According to GGA-PBEsol, Cs2HgS2 [Pbam, No. 55] has an atomic volume of 36.2 Å^3/atom.

At the rev-vdW-DF2 level, HfZrSiTa [Pm, No. 6] shows an atomic volume of 19.1 Å^3/atom.

At the RPBE level, Heusler FeCo2Ge [Fm-3m] shows an atomic volume of 12.2 Å^3/atom.

At the GGA-PBEsol level, IrPtCo2Cu2 [P3m1, No. 156] (under uniaxial strain of +1% in the [0001] direction) shows an atomic volume of 12.5 Å^3/atom.